Cu3Si (Pm-3m), (111) surface, 10.4 Å film by r2SCAN (remark: doubtful) → density of states within about 0.2 eV of the Fermi level 0.352 states/eV per atom
Ag₃AsS₄ (I4̄2m, #121), substitutional phosphorus impurity at the arsenic site (PAs), substitution level 1/5 by optPBE-vdW (remark: doubtful: the result may have an error that comes from the set-up or the analysis) → computed widest gap near the Fermi level 0.567 eV
Pt₃CoCa₂Si₄ (P4̄m2, #115), neutral native calcium interstitial (Caᵢ), 30-atom supercell, referenced to the pure elements by r2SCAN → formation energy 3.19 eV
PdIrHf₂(010) (Cmcm, #63), 9.6 Å thick film by r2SCAN → density of states within about 0.2 eV of the Fermi level 0.814 states/eV per atom
GaZn₃Cu(010) (Cmcm, #63), 5.7 Å thick film by optPBE-vdW (remark: doubtful: it includes the strain energy of another functional's geometry) → surface energy 0.86 J/m2
Al₄In₃As₅Sb₂ (Cm, #8), substitutional lead impurity at the indium site (PbIn) (site 2 of 3), substitution level 1/9 by r2SCAN (remark: doubtful) → net spin moment of the cell 0.327 μB, largest spin moment on one atom 0.044 μB
Zn3Cd5S8 (Pm) by r2SCAN → computed band gap 1.80 eV
TiGeO₄ (I4₁/a, #88) by MACE-MPA-0 (machine-learned potential) → formation energy -2.37 eV/atom
Cu₇Ag₃(110) (P4mm, #99), 3.9 Å thick film by HSE06 (remark: doubtful: it includes the strain energy of another functional's geometry) → surface energy 1.14 J/m2
BiGaCsH (P3m1, #156) by r2SCAN → lattice constant a 4.562 Å, lattice constant c 6.680 Å, density 5.691 g/cm³
Ti4NbAl11 (P4mm), neutral Ti vacancy (site 4 of 4), 64-atom cell, from the pure elements by optB88-vdW (remark: doubtful: it includes the strain energy of another functional's geometry) → formation energy 1.68 eV
CuHf₆As₂ (P31m, #157), neutral hafnium-on-arsenic antisite (HfAs), 27 atoms per supercell by HSE06 → density of states within about 0.4 eV of the Fermi level 0.559 states/eV per atom
SnCa₂O₄ (Pbam, #55), substitutional indium impurity at the calcium site (InCa), substitution level 1/8 by PBEsol → substitution energy 4.67 eV
InGa6P2As5 (Cm), neutral As vacancy (site 4 of 5), 42-atom cell by HSE06 → computed widest gap near the Fermi level 0.763 eV, computed gap between filled and empty levels 0.000 eV
Ni₃Co₃Fe(101̄0) (P6₃/m, #176), 11.3 Å thick film by r2SCAN → surface energy 2.71 J/m2
InCuPt₂(100) (I4/mmm, #139), 6.0 Å thick film by r2SCAN → density of states within about 0.2 eV of the Fermi level 0.355 states/eV per atom
Ga₂PtLa(100) (Cmcm, #63), 8.7 Å thick film by HSE06 → computed band gap 0.00 eV
CsCl-type InRh (Pm3̄m, #221), substitutional zirconium impurity at the indium site (ZrIn), doped with 3.7% zirconium by HSE06 → density of states within about 0.4 eV of the Fermi level 0.406 states/eV per atom
SnCuDy (P6₃mc, #186) by PBEsol → net magnetic moment 1.61 μB/atom
ordered W₀.₂₅Mo₀.₇₅SSe (P6̄m2, #187), neutral selenium vacancy (VSe) (next to 3 Mo), 36 atoms per supercell by DD-RSH-CAM → computed widest gap near the Fermi level 0.812 eV, computed gap between filled and empty levels 0.812 eV
CuZr₆As₂, thin (101̄0)-oriented layer, slab thickness of about 13 Å, indexed in the ordered cell, Zr atoms nearest the surface replaced with Hf by HSE06 → work function 3.70 eV
InCs₂Br₂Cl₃ (Fmm2, #42) by PBEsol → mean electron effective mass 0.55 m_e
VCuRb₂S₄ (Fddd, #70) by HSE12s → computed band gap 2.48 eV
ZnCaO₂ (Pnma, #62), neutral oxygen vacancy (VO) (5-fold site), 32 atoms per supercell by r2SCAN → largest shift of a host atom 0.258 Å
CePdIn4 (Cmcm) by HSE06 → computed band gap 0.00 eV
ordered KCaAs₀.₅P₀.₅ (P4mm, #99) by r2SCAN → energy of mixing from KCaAs and KCaP in the P4/nmm structure 1.485 meV/atom
θ-Al2O3 (C2/m), (100) surface, 11.5 Å film by LDA → electron affinity 2.75 eV; vs lab value: Al2O3 (phase not stated): electron affinity 1.92 eV
Sn6SiO8 (I-4m2), rhenium replacing tin, on 1 of 12 sublattice sites by DD-RSH-CAM (remark: doubtful) → computed widest gap near the Fermi level 1.423 eV, computed gap between filled and empty levels 1.423 eV
RbCo2Se2 (I4/mmm) by r2SCAN (remark: doubtful: it relaxed to a cell whose proportions differ from the given one's by over 8%) → net magnetic moment 0.99 μB/atom
Pd6Ga8Al (R-3), neutral Ga interstitial, 30-atom cell by PBEsol → density of states within about 0.4 eV of the Fermi level 0.259 states/eV per atom
LiCd3Ti4Al4Ga4 (Fmm2) by PBEsol → formation energy -0.29 eV/atom
TiS₂ (I4/m, #87), neutral titanium vacancy (VTi), 36-site supercell, μ_S at the S-rich limit by vdW-DF (remark: doubtful: it includes the strain energy of another functional's geometry) → formation energy 1.52 eV